Computed values

compound  case  functional  remark  standard Gibbs energy change (ΔG°, 25 °C) [kJ mol⁻¹]
aqueous conversion of [CoF3(OH)(H2O)2]⁻ (octahedral, singlet) to [CoF3(OH)]⁻ (tetrahedral, quintet)  water gained or lost referenced to the liquid  r2SCAN-D4/SMD//B3LYP-D4 with no outer waters  not checked against measurements; a species may have a lower form  -28.3
aqueous conversion of [Ru(C6H5O3)(H2O)4]²⁺ (octahedral, doublet, ligand bound by 1 carbonyl O and 1 phenolic O) to [Ru(C6H6O3)(OH)(H2O)4]²⁺ (octahedral, doublet, ligand bound by 1 phenolic O, protonated at carbonyl O)  balanced by liquid water; ligand, in any protonation state: maltolate  PBE0-D3(BJ)/SMD//B3LYP-D4 with no outer waters  not checked against measurements  31.8
the aqueous conversion of [In(C7H6N2)(OH)(H2O)4]²⁺ (octahedral, singlet, ligand bound by 1 ring N, protonated at ring N) to [In(C7H6N2)(OH)(H2O)5]²⁺ (pentagonal bipyramidal, singlet, ligand bound by 1 ring N, protonated at ring N)  balanced by liquid water; ligand, in any protonation state: benzimidazole  r2SCAN-D4/SMD//B3LYP-D4 with no outer waters  not checked against measurements  14.5
the aqueous conversion of [MoO2(C3H5O3)(OH)(H2O)] (distorted octahedral, singlet, ligand bound by 1 alcohol O and 1 carboxyl O, protonated at carboxyl O) to [MoO2(C3H5O3)(OH)] (trigonal bipyramidal, singlet, ligand bound by 1 alcohol O and 1 carboxyl O, protonated at carboxyl O)  balanced by liquid water; ligand, in any protonation state: L-lactate  LC-ωPBE-D3(BJ)/SMD//B3LYP-D4 with no outer waters  not checked against measurements  -5.4
aqueous conversion of [Cr(HPO4)(H2O)5]⁺ (octahedral, quartet, ligand bound by 1 phosphoryl O, protonated at phosphoryl O) to [Cr(HPO4)(H2O)4]⁺ (octahedral, quartet, ligand bound by 2 phosphoryl O, protonated at phosphoryl O)  balanced by liquid water; ligand, in any protonation state: phosphate  LC-ωPBE-D3(BJ)/SMD//B3LYP-D4 with no outer waters  not checked against measurements  5.8
aqueous conversion of [Sr(NH3)(OH)(H2O)5]⁺ (pentagonal bipyramidal, singlet) to [Sr(NH3)(OH)(H2O)6]⁺ (dodecahedral, singlet)  water gained or lost referenced to the liquid  PBE0-D3(BJ)/SMD//B3LYP-D4 with no outer waters  not checked against measurements  -2.1
aqueous conversion of [Ba(C2H6O7P2)(H2O)6] (distorted capped square antiprismatic, singlet, ligand bound by 1 alcohol OH and 2 phosphoryl O, protonated at coordinated alcohol O and phosphoryl O ×2) to [Ba(C2H6O7P2)(H2O)7] (capped square antiprismatic, singlet, ligand bound by 2 phosphoryl O, protonated at alcohol O and phosphoryl O ×2)  balanced by liquid water; ligand, in any protonation state: 1-hydroxyethane-1,1-diphosphonate  PBE0-D3(BJ)/SMD//B3LYP-D4 with no outer waters  not checked against measurements  16.3
the aqueous conversion of [Sb(C3H2O4)(OH)(H2O)] (seesaw, singlet, ligand bound by 2 carboxyl O) to [Sb(C3H3O4)(OH)2] (trigonal pyramidal, singlet, ligand bound by 1 carboxyl O, protonated at carboxyl O)  balanced by liquid water; ligand, in any protonation state: malonate  LC-ωPBE-D3(BJ)/SMD//B3LYP-D4 with no outer waters  not checked against measurements  4.3